DFT results

Sr<sub>4</sub>AgAu<sub>3</sub> (Pmm2, no. 25) by DFT-r2SCAN → d<sub>NN</sub>(Ag–Au) 2.90 Å, first-neighbor distance r(Au–Au) 2.97 Å, d<sub>NN</sub>(Sr–Au) 3.27 Å, d<sub>NN</sub>(Sr–Ag) 3.31 Å
Ce<sub>2</sub>SiO<sub>4</sub>Se (Pbcm, no. 57) by r2SCAN+U → d<sub>NN</sub>(Si–O) 1.63 Å, d<sub>NN</sub>(Ce–O) 2.49 Å, d<sub>NN</sub>(Ce–Se) 3.01 Å
Tl<sub>2</sub>VIBr<sub>5</sub> (Imm2, no. 44) by r2SCAN+U+rVV10 → d<sub>NN</sub>(V–Br) 2.46 Å, d<sub>NN</sub>(V–I) 2.74 Å, d<sub>NN</sub>(Tl–I) 3.58 Å
Ta<sub>5</sub>Ru<sub>6</sub>Sb (Immm, no. 71) by DFT-r2SCAN → d<sub>NN</sub>(Ru–Sb) 2.66 Å, d<sub>NN</sub>(Ta–Ru) 2.66 Å
Na<sub>2</sub>Tl<sub>2</sub>OsO<sub>6</sub> (C2/m, no. 12) by DFT-r2SCAN → d<sub>NN</sub>(Os–O) 1.85 Å, d<sub>NN</sub>(Na–O) 2.37 Å, d<sub>NN</sub>(Tl–O) 2.55 Å
Ba<sub>6</sub>Bi<sub>2</sub>AsN (P2<sub>1</sub>/c, no. 14) by r2SCAN+rVV10 → d<sub>NN</sub>(Ba–N) 2.79 Å, d<sub>NN</sub>(Ba–As) 3.17 Å, d<sub>NN</sub>(Ba–Bi) 3.54 Å
CsCa<sub>2</sub>Cr<sub>2</sub>H<sub>11</sub> (I4/mmm, no. 139) by DFT-r2SCAN → d<sub>NN</sub>(Cr–H) 1.69 Å, d<sub>NN</sub>(Ca–H) 2.41 Å, d<sub>NN</sub>(Cs–H) 2.92 Å
SrNiAl4 (Cmcm) by DFT-r2SCAN → d<sub>NN</sub>(Ni–Al) 2.31 Å, first-neighbor distance r(Al–Al) 2.60 Å, d<sub>NN</sub>(Sr–Al) 3.16 Å
KZnScS<sub>3</sub> (Cmcm, no. 63) by DFT-r2SCAN → d<sub>NN</sub>(Zn–S) 2.28 Å, d<sub>NN</sub>(Sc–S) 2.61 Å, d<sub>NN</sub>(K–S) 3.21 Å
PdMo<sub>6</sub>Te<sub>6</sub> (C2, no. 5) by r2SCAN+rVV10 → first-neighbor distance r(Mo–Mo) 2.63 Å, d<sub>NN</sub>(Pd–Te) 2.65 Å, d<sub>NN</sub>(Mo–Te) 2.77 Å
CaCeCu2Ge2 (P-3m1) by DFT-r2SCAN → d<sub>NN</sub>(Cu–Ge) 2.45 Å, d<sub>NN</sub>(Ce–Ge) 3.06 Å, d<sub>NN</sub>(Ca–Cu) 3.13 Å
MnCo<sub>2</sub> (I4/mmm, no. 139) by DFT-r2SCAN → first-neighbor distance r(Co–Co) 2.39 Å, d<sub>NN</sub>(Mn–Co) 2.53 Å